Computed values

At the r2SCAN with spin–orbit coupling level, MnNi4Sb (No. 12) shows an orbital moments (spins along b, Mn) of 0.021 μB, an orbital moments (spins along b, Sb) of 0.001 μB, an orbital moments (spins along [−0.01 0 1], Mn) of 0.018 μB and an orbital moments (spins along [−0.01 0 1], Sb) of 0.003 μB.

At the r2SCAN with spin–orbit coupling level, holes in bismuth(III) telluride (No. 164) (remark: The undoped crystal's own electrons and holes change the coefficient by 10 μV/K or more up to 10¹⁹ per cm³ at 300 K, up to 10²⁰ at 600 K and up to 10²⁰ at 900 K, and the second set's often at heavier doping and lower temperature too. Those values, of which some even have their sign reversed, hang on the gap, and on giving electrons and holes the same relaxation time. r2SCAN usually makes a gap too narrow. HSE06 gives these bands a gap of 0.11 eV) shows a Seebeck coefficient at 900 K (doping 1e+18 per cm³) of -22 μV/K and a Seebeck coefficient at 900 K (doping 1e+19 per cm³) of -4 μV/K.

According to r2SCAN, a neutral vacant magnesium site in Mg2TiIr5B2 (No. 127) (magnesium chemical potential at its upper limit) (remark: ends as Ti on Mg's site beside a vacancy of Ti) has a formation energy of 2.76 eV.

According to r2SCAN, ZrPt2Au (I4/mmm) has a field gradient Vzz (Au) of -16.8 ×10²¹ V/m², a field gradient's asymmetry (Au) of 0.00, a quadrupole coupling size (Au) of 222 MHz and a highest NQR line (Au) of 111 MHz.